Simulation summary

## FeB-type HfSi [Pnma], +1.5% biaxial strain in the (100) plane
DFT-HSE06 results
DOS near E<sub>F</sub> (about ±0.2 eV): 0.175 states/eV per atom
strain energy: 6.909 meV/atom
mean biaxial stress (tension positive): 4.246 GPa

## rhombohedral ZnMgO<sub>2</sub> [R3m, no. 160], (0001)-plane biaxial strain: +2%
DFT-PBEsol results
length of lattice vector a: 3.299 angstrom
length of lattice vector c: 15.47 angstrom
ρ: 4.156 g cm⁻³
average nearest-neighbor distance ⟨d<sub>NN</sub>⟩: 1.981 angstrom
shortest bond length from Mg to its first coordination sphere: 1.985 angstrom
longest Mg bond length in the first coordination shell: 1.988 angstrom

## monoclinic Mo<sub>2</sub>S<sub>2</sub>SeTe [Cm, no. 8]
HSE06+D3(BJ) results
cell volume per atom: 18.5 Å3/atom

## trigonal AlGa<sub>4</sub>BSb<sub>6</sub> [P3m1, no. 156]
DFT-r2SCAN results
cell volume per atom: 27.2 Å3/atom

## monoclinic tetraphosphorus pentasulfide (P<sub>4</sub>S<sub>5</sub>) [P2<sub>1</sub>, no. 4]
DD-RSH-CAM results
theoretical bandgap energy: 3.83 eV

## tetragonal Cu<sub>2</sub>CaP<sub>2</sub> [I4/mmm, no. 139]
PBEsol+SOC results
DOS near E<sub>F</sub> (about ±0.2 eV): 0.328 states/eV per atom

## HfZr2Se3Te3 [Cm]
r²SCAN+rVV10 results
DOS near E<sub>F</sub> (about ±0.2 eV): 0.149 states/eV per atom

## tetragonal PbAg<sub>2</sub>BeTe<sub>4</sub> [I-42m, no. 121]
DFT-HSE06 results
DOS near E<sub>F</sub> (about ±0.2 eV): 0.196 states/eV per atom

## monoclinic CaSrI<sub>4</sub> [P2/m, no. 10], (100)-plane biaxial strain: -1%
SevenNet-0+D3(BJ) (machine-learned potential) results
strain energy: 0.705 meV/atom
mean biaxial stress (tension positive): -0.266 GPa

## cubic Lu<sub>4</sub>NO<sub>3</sub> [Pm-3m, no. 221]
HSE12s+SOC results
theoretical bandgap energy: 0.00 eV

## orthorhombic Ta<sub>3</sub>NbSi<sub>2</sub> [Fmm2, no. 42], using the HfTa<sub>3</sub>Si<sub>2</sub> cell parameters
BEEF-vdW results
DOS near E<sub>F</sub> (about ±0.2 eV): 0.609 states/eV per atom

## orthorhombic Ca<sub>3</sub>SrTe<sub>4</sub> [Cmmm, no. 65]
DFT-r2SCAN results
frequency of the highest optical mode at Γ in the computed cell: 209.7 1/cm

## monoclinic Sc<sub>2</sub>Cu<sub>2</sub>S<sub>3</sub>Te [C2, no. 5]
DFT-HSE06 results
direction-averaged hole mass m<sub>h</sub> (harmonic mean): 0.393 m0

## tetragonal Pt<sub>4</sub>Si [I4/m, no. 87]
DFT-HSE06 results
cell volume per atom: 15.1 Å3/atom

## tetragonal GaInCdTe<sub>4</sub> [I-4, no. 82]
DFT-r2SCAN results
K<sub>0</sub>: 28 GPa

## rhombohedral Mo<sub>2</sub>HfTi<sub>2</sub> [R-3m, no. 166], using the Ti<sub>2</sub>TaMo<sub>2</sub> cell parameters
MS0 results
DOS near E<sub>F</sub> (about ±0.2 eV): 1.132 states/eV per atom

## karelianite (divanadium trioxide), (10-10)-plane biaxial strain: -1.2%
HSEsol results
remark: doubtful
theoretical bandgap energy: 0.77 eV
experiment: unstrained V2O3 (monoclinic, C2/c): optical gap 0.66 eV (low-temperature insulating phase)

## monoclinic Bi<sub>2</sub>CuF<sub>8</sub> [C2/m, no. 12]
SevenNet-l3i5 (machine-learned potential) results
E<sub>form</sub>: -2.21 eV/atom

## GaPOSeS2 [P1]
DFT (LDA) results
E<sub>form</sub>: -0.87 eV/atom

## rhombohedral Zn<sub>2</sub>Cd<sub>3</sub>S<sub>4</sub>Te [R3m, no. 160]
DFT-r2SCAN results
length of lattice vector a: 4.121 angstrom
length of lattice vector c: 50.56 angstrom
ρ: 4.850 g cm⁻³
average nearest-neighbor distance ⟨d<sub>NN</sub>⟩: 2.457 angstrom

## BaPdO3 [R-3]
DFT-PBEsol results
remark: without LO-TO splitting
maximum zone-center phonon frequency (no LO-TO splitting): 624 1/cm

## rhombohedral GaCdSbS [R3m, no. 160], (11-20)-plane biaxial strain: -0.8%
HSE03 results
theoretical E<sub>g</sub>^dir: 0.713 eV

## hexagonal SnMg<sub>7</sub> [P-6m2, no. 187]
PET-MAD-S 1.6 (machine-learned potential) results
cell volume per atom: 22.7 Å3/atom

## Lu2ZrInO [P4/mmm]
DFT-r2SCAN results
c-axis resistivity–mean free path product: 17.04 10⁻¹⁶ Ω m²

## tetragonal IrV<sub>7</sub> [I4/mmm, no. 139]
PET-OMat-S (machine-learned potential) results
second-order elastic constant C<sub>44</sub>: 52.09 GPa
ν<sub>H</sub>: 0.353
polycrystalline longitudinal elastic wave velocity v<sub>l</sub>: 5.869 km/s
isotropic aggregate V<sub>S</sub>: 2.799 km/s
θ<sub>D</sub>^el: 394.1 K

## orthorhombic RuV<sub>5</sub> [Cmmm, no. 65], +1.5% (100) biaxial strain, out-of-plane dimension fixed
DFT-PBEsol results
remark: without LO-TO splitting
maximum zone-center phonon frequency (no LO-TO splitting): 290 1/cm

## tetragonal ZnBeTe<sub>2</sub> [I-42d, no. 122]
r²SCAN+D4 results
theoretical E<sub>g</sub>^dir: 2.480 eV

## Si2CGe [P63mc]
DFT (LDA) results
cell volume per atom: 14.7 Å3/atom

## tetragonal Pd<sub>2</sub>CoCr [P4/mmm, no. 123]
HISS results
remark: doubtful: it relaxed to a cell whose proportions differ from the given one's by over 8%
second-order elastic constant C<sub>13</sub>: 123.8 GPa
second-order elastic constant C<sub>33</sub>: 131.5 GPa
second-order elastic constant C<sub>44</sub>: 54.57 GPa
max. atomic spin moment m<sub>s</sub>: 3.984 μB
ν<sub>H</sub>: 0.384
polycrystalline longitudinal elastic wave velocity v<sub>l</sub>: 4.351 km/s

## monoclinic AlInSe<sub>2</sub>Te [Cm, no. 8], (001)-plane biaxial strain: -1.6%
DFT (LDA) results
DOS near E<sub>F</sub> (about ±0.2 eV): 0.127 states/eV per atom

## TlSe-type GaInTe<sub>2</sub>
DFT-r2SCAN results
E<sub>form</sub>: -0.36 eV/atom

## orthorhombic B<sub>5</sub>PAs<sub>2</sub>Sb<sub>2</sub> [Imm2, no. 44]
mBJ results
CBM effective mass: 0.38 m0